Calculated properties

alpha-GeSe (Pnma), interstitial P / DD-RSH-CAM (remark: this charge state isn't settled) / d_min(P–Se), q = +3 2.21 Å / d_min(P–Se), q = +2 2.21 Å / d_min(P–Se), q = 0 2.18 Å / d_min(P–Se), q = -1 2.19 Å
monoclinic arsenic triselenide (P2_1/c), P_{As} defect, occupying 4e with 3 Se neighbours at an average 2.42 Å / HSE06 / d_min(P–Se), q = 0 2.28 Å / magnitude of the P displacement from its lattice site for defect charge 0 0.12 Å
2H-WSe2 (P63/mmc), interstitial P / HSE06 / d_min(P–Se), q = 0 2.08 Å / d_min(P–Se), q = -1 2.05 Å
cristobalite-like germanium diselenide (I-42d), P_{i} defect / r2SCAN+rVV10 (remark: this charge state isn't settled) / d_min(P–Se), q = -2 2.19 Å